{"compound": "monoclinic HfO2", "space_group": "P21/c", "system": "interstitial O, net spin 0 μB at charge 0 and 1 μB at charge -1", "method": "HISS", "remark": "a lower electronic state was found; one charge is never the lowest (negative U); such values missed their lab check", "vertical electron photoionization energy of the defect in charge state -1 [eV]": 6.53}